monoclinic TiGe2O6 in C2/c by r²SCAN's bands fitted to HSE06's (with spin-orbit coupling) → E_CBM − E_VBM of the bands used (HSE06+SOC) 5.13 eV
orthorhombic InS, (110) facet by r²SCAN+rVV10 (remark: perhaps lowered by a distortion) → surface energy 0.66 J/m2